DFT results

formula & symmetry & system & theory & result \\
\hline
tetragonal AIS & - & Lu_Ag defect, dopant: Lu, 12.5% & PBEsol & lattice constant a 5.835 Å; lattice constant c 11.53 Å; mean distance from the doped site to its 4 nearest neighbours 2.546 Å; change in volume per atom 2.906 % \\
HgCd4S4Te & Cm & - & PET-MAD-S 1.6 (machine-learned potential) & bulk modulus 54 GPa \\
PtSn2Se4S2 & C2/m & - & r²SCAN+D3(BJ) & mean electron effective mass 0.36 electron masses \\
TaW4Mo4 & - & (100) film, about 10 Å thick (on the ordered crystal's own axes), with Ti for the outermost Mo & PBEsol & density of states within about 0.2 eV of the Fermi level 1.095 states/eV per atom \\